[HSE12] Ru-Co-Ag-Al compound RuCoAg2Al6 (P3m1), at the lattice parameters of RuCoCu2Al6: electronic density of states near the Fermi level (within about 0.2 eV) = 0.233 states/eV per atom
[HSE06] Mg3ScTe4 (Cmmm): electronic density of states near the Fermi level (within about 0.2 eV) = 0.322 states/eV per atom
[r2SCAN] Ti2CrCoPt2Al2 (Pmmm), uniaxial strain ∥ [100]: -0.75% (remark: doubtful): electronic density of states near the Fermi level (within about 0.2 eV) = 0.326 states/eV per atom, spin polarisation in the vicinity of the Fermi level = 93.47 %, maximum spin magnetic moment on a single atom = 1.498 μ_B
[PBEsol] cobalt distannide (CoSn2) (I4/mcm): electronic density of states near the Fermi level (within about 0.2 eV) = 0.493 states/eV per atom
[PBEsol] PoSe3 (Im-3m): electronic density of states near the Fermi level (within about 0.2 eV) = 0.564 states/eV per atom, ⟨v_F⟩ = 12.86 10⁵ m/s
[MS0] scandium bismuth sulfide Sc4BiS3 (I4/mmm), uniaxial strain ∥ [110]: -2%: electronic density of states near the Fermi level (within about 0.2 eV) = 0.466 states/eV per atom
[r2SCAN] ErZrBi (P4/nmm), at 6 GPa (remark: doubtful): electronic density of states near the Fermi level (within about 0.2 eV) = 2.117 states/eV per atom
[PBEsol] hafnium gallium nitride Hf2GaN (R3m), at the lattice parameters of Hf2AlN: electronic density of states near the Fermi level (within about 0.2 eV) = 0.362 states/eV per atom, ⟨v_F⟩ = 4.758 10⁵ m/s
[BEEF-vdW] Ir-Co compound Ir3Co4 (Immm), at p = 6 GPa: electronic density of states near the Fermi level (within about 0.2 eV) = 1.352 states/eV per atom, spin polarisation in the vicinity of the Fermi level = -11.34 %, maximum spin magnetic moment on a single atom = 1.388 μ_B
[LDA] Ta2SC (P63/mmc): electronic density of states near the Fermi level (within about 0.2 eV) = 0.408 states/eV per atom
[TPSS] Mn-Zn compound MnZn (P4/mmm), at the lattice parameters of MnAl: electronic density of states near the Fermi level (within about 0.2 eV) = 0.703 states/eV per atom, ⟨v_F⟩ = 3.735 10⁵ m/s, spin polarisation in the vicinity of the Fermi level = -48.44 %, maximum spin magnetic moment on a single atom = 2.923 μ_B [expt.: unstrained Mn0.50Zn0.50 (alloy, β1, CsCl type, Pm-3m): ordered moment = 3.4 μB (for Mn, canted, total Mn moment, neutron diffraction)]
[v2-sregTM] strontium nickel copper silicide SrNiCuSi (P6_3mc), uniaxial strain ∥ [11-20]: +1.6%: electronic density of states near the Fermi level (within about 0.2 eV) = 0.457 states/eV per atom
[LDA (VWN)] NbO (P4/nmm): electronic density of states near the Fermi level (within about 0.2 eV) = 0.729 states/eV per atom, ⟨v_F⟩ = 3.364 10⁵ m/s
[OFR2] In3GaN2As2 (Pmm2): electronic density of states near the Fermi level (within about 0.2 eV) = 0.152 states/eV per atom
[r2SCAN+D3(BJ)] 2H-tantalum disulfide: electronic density of states near the Fermi level (within about 0.2 eV) = 0.760 states/eV per atom
[PBEsol] TaFe6Ga (P4/mmm): electronic density of states near the Fermi level (within about 0.2 eV) = 0.754 states/eV per atom, spin polarisation in the vicinity of the Fermi level = -46.18 %, maximum spin magnetic moment on a single atom = 2.087 μ_B, MCA energy (positive for easy-axis anisotropy) = 0.038 meV atom⁻¹, MCA energy density (+ easy axis, − easy plane) = 0.502 MJ/m³, orbital moment of the most magnetic element = 0.071 μ_B
[PBEsol] Pd-Ag-Ga compound PdAgGa2 (P4/mmm), at the lattice parameters of PdCuGa2: electronic density of states near the Fermi level (within about 0.2 eV) = 0.268 states/eV per atom, ⟨v_F⟩ = 9.382 10⁵ m/s
[MS2] W-Cr-Ni compound WCrNi (Imma), +2% (010) biaxial strain: electronic density of states near the Fermi level (within about 0.2 eV) = 1.101 states/eV per atom
[BEEF-vdW] Zr-Ru-Co compound ZrRuCo4 (F-43m), -2% (001) biaxial strain: electronic density of states near the Fermi level (within about 0.2 eV) = 1.058 states/eV per atom, spin polarisation in the vicinity of the Fermi level = -62.00 %, maximum spin magnetic moment on a single atom = 1.456 μ_B
[HSE12s] Ta-Pd compound TaPd (P4/mmm): electronic density of states near the Fermi level (within about 0.2 eV) = 0.601 states/eV per atom, ⟨v_F⟩ = 6.227 10⁵ m/s, modulus of rigidity (Hill average) = 73.75 GPa, VRH Young's modulus = 199.3 GPa, elastic tensor component C11 = 394.9 GPa, elastic tensor component C12 = 122.5 GPa
[HSEsol] Ti-Mo-Ni compound TiMo2Ni (R-3m): electronic density of states near the Fermi level (within about 0.2 eV) = 0.857 states/eV per atom, ⟨v_F⟩ = 3.396 10⁵ m/s
[LDA (VWN)] Hf2Cu2PbSiAs2 (P-4m2): electronic density of states near the Fermi level (within about 0.2 eV) = 0.145 states/eV per atom
[r2SCAN] zirconium molybdenum carbide Zr4Mo2C3 (P3m1), at the lattice parameters of Ta4Mo2C3: electronic density of states near the Fermi level (within about 0.2 eV) = 0.910 states/eV per atom
[PBEsol] Fe-Pt-Pd compound Fe4PtPd (F-43m), up-up-down-down antiferromagnetic order (remark: doubtful): electronic density of states near the Fermi level (within about 0.2 eV) = 1.213 states/eV per atom
[LDA] URhGa5 (P4/mmm): electronic density of states near the Fermi level (within about 0.2 eV) = 0.643 states/eV per atom
[rev-vdW-DF2] TaMo2Se2Te4 (P3m1): electronic density of states near the Fermi level (within about 0.2 eV) = 0.481 states/eV per atom
[r2SCAN+D3(BJ)] indium bismuthide (InBi) (P4/nmm), (110) in-plane biaxial strain of +2.4%, no out-of-plane cell relaxation (remark: doubtful: the k-mesh, or the interpolation on it, may be too coarse): electronic density of states near the Fermi level (within about 0.2 eV) = 0.256 states/eV per atom, ⟨v_F⟩ = 5.475 10⁵ m/s
[PBEsol] Nb-W-Mo compound Nb3W4Mo (P4/mmm), uniaxial ε_[110] = -3%, ε_⊥ = 0: electronic density of states near the Fermi level (within about 0.2 eV) = 0.471 states/eV per atom, E_strain = 20.38 meV atom⁻¹, σ (uniaxial, tension positive) = -13.21 GPa
[r2SCAN] Mo-Ir-Pt-Ag compound Mo4Ir2PtAg (Pmm2): electronic density of states near the Fermi level (within about 0.2 eV) = 0.549 states/eV per atom
[LDA] yttrium nickel boride YNi3B2 (P6/mmm), at the lattice parameters of YRh3B2: electronic density of states near the Fermi level (within about 0.2 eV) = 0.716 states/eV per atom, maximum spin magnetic moment on a single atom = 0.000 μ_B
[r2SCAN] Mo-Rh-Ni compound Mo7RhNi2 (P3m1), at the lattice parameters of Ru7RhNi2: electronic density of states near the Fermi level (within about 0.2 eV) = 0.904 states/eV per atom
[r2SCAN] Ti2WAl2 (C2/m): electronic density of states near the Fermi level (within about 0.2 eV) = 0.653 states/eV per atom